the AlGa$_2$AsSe$_3$(0 1 0) surface (#8) (t$_{film}$ = 5.8 Å) was studied in HSE06 (remark: doubtful: the cell's symmetry or starting geometry may have kept it from a lower structure), where its surface energy γ equals 0.50 J m⁻².
the Pb$_2$O$_3$(0 0 1) surface (#14) (t$_{film}$ = 14.4 Å) was studied in LDA (remark: doubtful: it includes the strain energy of another functional's geometry), where its surface energy γ equals 0.91 J m⁻².
the Ga$_2$Cu$_2$Y(1 0 0) surface (#129) (t$_{film}$ = 4.0 Å) was studied in mBEEF (remark: doubtful: it includes the strain energy of another functional's geometry), where its surface energy γ equals 1.32 J m⁻².
Within HISS+SOC, the (100) surface of La2Pd2Cu (Immm) (6.8 Å film) (remark: doubtful: it includes the strain energy of another functional's geometry) is found to have a surface energy γ of 1.07 J m⁻².
Within PBEsol, the Al$_3$CuY$_3$Ge$_2$(10$\bar{1}$0) surface (#189) (t$_{film}$ = 6.0 Å) is found to have a surface energy γ of 1.30 J m⁻².
the Al$_2$IrTi(1 0 0) surface (#119) (t$_{film}$ = 11.7 Å) was studied in r2SCAN, where its surface energy γ equals 1.95 J m⁻².
the SnPbCa$_2$O$_6$(0 1 0) surface (#14) (t$_{film}$ = 11.6 Å) was studied in SevenNet-0+D3(BJ) (machine-learned potential), where its surface energy γ equals 1.30 J m⁻².
the PbGaIO$_6$(11$\bar{2}$0) surface (#149) (t$_{film}$ = 7.8 Å) was studied in optPBE-vdW (remark: doubtful: it includes the strain energy of another functional's geometry), where its surface energy γ equals 1.09 J m⁻².
Within PET-OMat-S (machine-learned potential), the Al$_2$La$_2$Ge(1 0 0) surface (#63) (t$_{film}$ = 4.1 Å) (remark: doubtful: the cells may differ in a second way, such as a distortion that only some of them made, so their differences needn't come from the stated change) is found to have a surface energy γ of 0.92 J m⁻².
The (101) surface of Hf5MoRu4 (P4/mmm) (6.3 Å film) was studied in PET-OMAD-S (machine-learned potential), where its surface energy γ equals 2.81 J m⁻².
the Zn$_4$Au$_5$Hf(1 1 0) surface (#123) (t$_{film}$ = 6.6 Å) was studied in SevenNet-l3i5 (machine-learned potential), where its surface energy γ equals 0.80 J m⁻².
Within PET-OMat-S (machine-learned potential), the Fe$_3$Ta$_2$La(1 1 0) surface (#123) (t$_{film}$ = 4.3 Å) is found to have a surface energy γ of 1.45 J m⁻².
Within MACE-MPA-0 (machine-learned potential), the CuNiYLa(0 1 0) surface (#38) (t$_{film}$ = 7.5 Å) is found to have a surface energy γ of 0.95 J m⁻².
the SnZnO$_3$(0 1 0) surface (#30) (t$_{film}$ = 11.7 Å) was studied in PBEsol, where its surface energy γ equals 1.20 J m⁻².
The (11-20) surface of CoPdGe2Si2 (R3m) (7.9 Å film) was studied in SG4 (remark: doubtful: it includes the strain energy of another functional's geometry), where its surface energy γ equals 1.32 J m⁻².
Within SevenNet-l3i5 (machine-learned potential), the NiIr$_2$O$_6$(0 0 1) surface (#136) (t$_{film}$ = 18.5 Å) is found to have a surface energy γ of 1.55 J m⁻².
the Ga$_3$NiSc$_3$Ge$_2$(10$\bar{1}$0) surface (#189) (t$_{film}$ = 17.2 Å) was studied in SevenNet-0 (machine-learned potential), where its surface energy γ equals 0.98 J m⁻².
the Au$_2$PdLa$_3$Mg$_3$(10$\bar{1}$0) surface (#189) (t$_{film}$ = 20.1 Å) was studied in HISS (remark: doubtful: it includes the strain energy of another functional's geometry), where its surface energy γ equals 1.07 J m⁻².
Within rev-vdW-DF2, the CuBaAs(1 0 0) surface (#109) (t$_{film}$ = 4.4 Å) (remark: doubtful: it includes the strain energy of another functional's geometry) is found to have a surface energy γ of 0.81 J m⁻².
The (100) face of F₅K₂Ti (#71) (8.0 Å slab) was studied in SevenNet-0 (machine-learned potential), where its surface energy γ equals 0.38 J m⁻².
Within r2SCAN, the (100) surface of LiAgSO4 (I-4) (12.7 Å film) is found to have a surface energy γ of 0.37 J m⁻².
the CdPb$_2$S$_3$(1 0 0) surface (#44) (t$_{film}$ = 6.3 Å) was studied in r2SCAN, where its surface energy γ equals 0.64 J m⁻².
Within r2SCAN, the AuTi$_6$As$_2$(10$\bar{1}$0) surface (#189) (t$_{film}$ = 18.2 Å) is found to have a surface energy γ of 1.96 J m⁻².
Within r²SCAN+rVV10, the Co$_2$Ge$_3$(0 1 0) surface (#15) (t$_{film}$ = 9.9 Å) is found to have a surface energy γ of 1.37 J m⁻².